{"formula": "BaGaSnH", "sg": "P3m1", "xc": "r2SCAN meta-GGA", "ΔEf [eV atom⁻¹]": -0.62}
{"formula": "TlV2O5", "sg": "#59", "xc": "r2SCAN meta-GGA", "ΔEf [eV atom⁻¹]": -2.31}